Formula  Space group  Case  Functional  Remark  Result
gas-phase dissociative electron attachment e⁻ + Zr(SiH3)(OMe)3 → Zr(SiH3)(OMe)2⁻ + OCH3  -  -  B2GP-PLYP-D3(BJ)//ωB97X-D3(BJ)  not checked against measurements; a ground state's spin is unsure  thermochemical threshold energy at 0 K 4.71 eV
the product complex of the gas-phase ligand exchange Nb((CH3)3CN)(N(CH3)2)3 + AlH3 → NbH((CH3)3CN)(N(CH3)2)2 + AlH2(N(CH3)2)  -  singlet  ωB97M-V//ωB97X-D3(BJ)  not checked against measurements  enthalpy at 298 K relative to the separated reactants -197.3 kJ/mol
a-InGaZnO4 (cooling rate 3 K/ps)  -  In atom (neighbours O at 2.03, 2.17, 2.20, 2.28 and 2.42 Å; H at 1.80 Å; nearest metal Ga at 2.96 Å; 1.8 Å from the defect) at interstitial H (charge -1; as H on metal; nearest metals In at 1.8 Å, Zn at 1.9 Å, Zn at 2.1 Å, Zn at 2.3 Å and In at 3.2 Å)  HSE06 on r2SCAN geometries  such values missed their lab check, which had only other elements; a learned potential made the glass; usually not the lowest form at this charge; includes a lasting rearrangement of the glass  quadrupole coupling C_Q of ¹¹⁵In -379 MHz; field-gradient asymmetry η 0.62
molybdenum phosphide  No. 187  unsupported (0001) film with a thickness of 0.8 nm, made, 5 atomic planes thick, molybdenum outermost on each side  r²SCAN  this method missed its lab check on elements' work functions; magnetic here, unlike the bulk, perhaps spuriously  work function 4.19 eV
β-MoSi2  P6222  interstitial B  r²SCAN  this charge state isn't settled  distance from the B atom to its nearest neighbour, Si (charge +3) 1.98 Å
AlHF2 adsorbed on Rh(111)  -  -  optB88-vdW//rev-vdW-DF2  the same calculation in rev-vdW-DF2 missed its lab check on binding energies; a bond is so stretched that an adsorbate may be little more than its pieces  harmonic free energy of adsorption at 10 Pa (200 °C) -1.09 eV; harmonic free energy of adsorption at 10 Pa (300 °C) -0.85 eV; harmonic free energy of adsorption at 10 Pa (400 °C) -0.62 eV
amorphous Al2O3 with 7.2 OH per nm²  -  reaction C6H13S* + H2 → HexSH + H* at a full inhibitor layer of hexanethiol (bound by HexSH + OH* → C6H13S* + H2O; 4.5 per nm²), 1.11 nm² cell, gas at 10 Pa  transition-state theory on rev-vdW-DF2//r2SCAN+rVV10  r2SCAN+rVV10 missed its lab check on layers' densities and losses; an upper limit; one patch of a glass that a learned potential made; the slab has a lower form  log10 of the reaction probability per collision (250 °C) -19.0
titanium nitride  No. 225  step B, running along a close-packed row and exposing a triangular microfacet, on the nitrogen-terminated (111) surface, unreconstructed monolayer-high step on vicinal (332) with 13.8 Å wide terraces, second most favorable edge termination in PBEsol at the midpoint of the chemical potential range, 2-fold N as its least coordinated atom, 0.33 extra N atoms per step repeat over bulk plus terraces  LDA on rescaled PBEsol geometries  the same calculation in r2SCAN+rVV10 missed its lab check; may include a rearrangement that the flat terrace's cell can't make; the unreconstructed terrace may be unstable against steps  step formation energy per period (chemical potentials midway between the pure elements' limits) 2350 meV; step formation energy per length (chemical potentials midway between the pure elements' limits) 794.9 meV/Å; step formation energy per period (Ti-rich, at pure Ti's chemical potential) 3076 meV; step formation energy per period (N-rich, at pure N's chemical potential) 1624 meV